Simulation summary

Q: What does PBE give for the (110) surface of WMoGeSi3 [P4mm] (9.2 Å film)?
A: The surface energy is 2.03 J/m².

Q: What does PBEsol give for chromium on the vanadium site in tetragonal ScVSi$_{2}$S$_{2}$ [#99] (site fraction 1/4) (remark: doubtful: it includes the strain energy of another functional's geometry)?
A: The substitution energy is 1.21 eV.

Task: estimate the LDA result for Rb3TlGa4Se4Te4 [C222].
Answer: calculated band gap 1.19 eV

Q: What does r2SCANh give for the (100) face of monoclinic KAgSb$_{2}$S$_{4}$ [#5] (17.1 Å thick film)?
A: The calculated smallest direct gap is 2.027 eV.

Task: estimate the PBE result for the (010) surface of Si2GeN4 [P21/m] (7.5 Å film).
Answer: electron affinity 4.86 eV

Q: What does LDA give for a two-dimensional crystal of Bi$_{2}$Sb$_{2}$SeS$_{5}$?
A: The electron affinity is 5.64 eV.

Q: What does HSE06@PBE give for the (11$\bar{2}$0) face of trigonal magnesium zinc oxide (MgZnO$_{2}$) [#156] (4.9 Å thick film)?
A: The ionization potential is 7.08 eV.

Q: What does PET-MAD-S 1.6 (machine-learned potential) give for orthorhombic hafnium molybdenum niobium carbide (HfMo$_{2}$Nb$_{2}$C$_{5}$) [#44]?
A: The highest zone-centre vibration of the computed cell is 638.9 cm⁻¹.